DFT results

Task: estimate the PBEsol result for the (0 0 1) face of B1 YSb (18.3-Å-thick slab).
Answer: WF 4.25 eV